Simulation summary

Formula & Symmetry & System & Functional & Result \\
\hline
Tb2Pd2In & P4/mbm & - & r²SCAN & Drude plasma frequency 3.77 eV; Fermi velocity v$_F$ (rms) 4.85 ×10⁵ m/s; ρλ 18.7 ×10⁻¹⁶ Ω m²; plasma frequency along the direction where it is lowest 3.44 eV; largest principal plasma frequency 4.35 eV; resistivity–mean free path product along the best axis 14.9 ×10⁻¹⁶ Ω m² \\
Al$_2$WO$_6$ & P$\bar{3}$1m & - & r²SCAN & ratio of bulk modulus to shear modulus 1.46; longitudinal speed of sound 8.83 km s⁻¹; transverse sound velocity 5.29 km s⁻¹; average sound speed v$_{avg}$ 5.85 km s⁻¹; Debye temperature (Θ$_D$) 828 K; amorphous limit of the lattice thermal conductivity 2.4 W/m·K \\
Eu$_2$AmMoO$_6$ & P$\bar{1}$ & - & r²SCAN+U & Mo-site V$_{zz}$ -8.92 ×10²¹ V/m²; EFG asymmetry parameter η at the Mo site 0.33; Mo quadrupolar coupling magnitude 4.74 MHz; highest-frequency Mo NQR line 1.39 MHz \\
CaPdSi$_2$ & Cmcm & - & r²SCAN & Ca-site V$_{zz}$ 1.63 ×10²¹ V/m²; EFG asymmetry parameter η at the Ca site 0.24; Ca quadrupolar coupling magnitude 1.60 MHz; highest-frequency Ca NQR line 0.342 MHz; Pd-site V$_{zz}$ -5.78 ×10²¹ V/m²; EFG asymmetry parameter η at the Pd site 0.30 \\
Mn$_7$FeO$_{10}$Cl$_3$ & Fm$\bar{3}$m & - & r²SCAN+U & ΔE$_f$ -1.91 eV/atom \\
MoPt$_2$Ag & P4/mmm & - & r²SCAN & unscreened free-carrier plasma energy ħω_p 5.97 eV; lowest unscreened intraband plasma energy over electric-field directions 5.57 eV; quasi-static Q$_{LSPR}$ (−ε$_1$/ε$_2$) at 633 nm 0.11; percentage of solar radiation absorbed by an opaque slab 33 %; visible transmittance T$_{vis}$ at a film thickness of 10 nm 15 %; hyperbolic window width 0.00 eV \\
YNi3Si2 & P6/mmm & - & r²SCAN & saturation magnetization 0.11 T; spin polarization of the density of states at the Fermi level -3 % \\
V$_5$W$_4$Zn & P4/mmm & - & r²SCAN & Zn-site V$_{zz}$ -1.75 ×10²¹ V/m²; EFG asymmetry parameter η at the Zn site 0.00; Zn quadrupolar coupling magnitude 5.17 MHz; highest-frequency Zn NQR line 1.55 MHz \\
CaIn$_5$Bi$_2$ & Pbam & - & r²SCAN+rVV10 & ε″ (interband, 3 eV) 12; ε″ (interband, 5 eV) 3.0 \\
LuCm(PO$_4$)$_2$ & I$\bar{4}$m2 & - & r²SCAN & effective electron mass in the c direction 34 mₑ \\
Au$_5$Sn$_2$Sb$_2$ & C2/m & 121Sb Mössbauer spectrum & r²SCAN+rVV10 & Sb isomer shift relative to InSb -2.09 mm/s; Sb quadrupole coupling constant -4.84 mm/s; Sb-site V$_{zz}$ 11.0 ×10²¹ V/m²; EFG asymmetry parameter η at the Sb site 0.40 \\
Ti$_4$Ni$_{15}$Ga & P4/mmm & - & r²SCAN & ρ × λ (worst axis) 84.2 ×10⁻¹⁶ Ω m²; spin polarization of the current 5 % \\
PdCu$_2$Zn$_4$ & I4/mmm & - & r²SCAN & real dielectric function ε$_1$(633 nm) -19; ε″(633 nm) 6.0 \\
Ba$_2$Ag$_3$ZnSb$_4$ & P$\bar{4}$m2 & - & r²SCAN+rVV10 & unscreened free-carrier plasma energy ħω_p 4.23 eV; lowest unscreened intraband plasma energy over electric-field directions 0.59 eV; energy of the lowest plasmon mode 11.32 eV; percentage of solar radiation absorbed by an opaque slab 51 %; visible transmittance T$_{vis}$ at a film thickness of 10 nm 29 %; hyperbolic window width 0.85 eV \\
YbCuGe & P63/mmc & - & r²SCAN & compression modulus 72 GPa \\
NiAuZn & Cm & - & r²SCAN & unscreened free-carrier plasma energy ħω_p 5.12 eV; lowest unscreened intraband plasma energy over electric-field directions 3.79 eV; quasi-static Q$_{LSPR}$ (−ε$_1$/ε$_2$) at 633 nm 0.29; percentage of solar radiation absorbed by an opaque slab 36 %; visible transmittance T$_{vis}$ at a film thickness of 10 nm 25 %; hyperbolic window width 0.00 eV \\